First-principles data

[r²SCAN+rVV10] Sb2Te3 [R-3m], tetradymite structure, in tension along [0001], other stresses relaxed: lowest phonon frequency at 8.8% tensile strain (small-supercell wavevectors, translational modes excluded, negative if imaginary) = 0.81 THz